Computed values

Task: estimate the HSE06 on r²SCAN geometries result for an O atom (bonded to 3 In and 1 Ga; 3.90 Å from the defect) at an O vacancy holding one H (charge +1; as H on metal; the missing O was bonded to 3 In; nearest metals In at 1.9 Å, In at 2.2 Å, In at 2.3 Å, Ga at 2.9 Å and Ga at 3.5 Å) in a-InGaZnO₄ (cooling rate 3 K/ps) (remark: such values missed their lab check; a learned potential made the glass).
Answer: ¹⁷O quadrupole coupling constant (C_Q) 2.29 MHz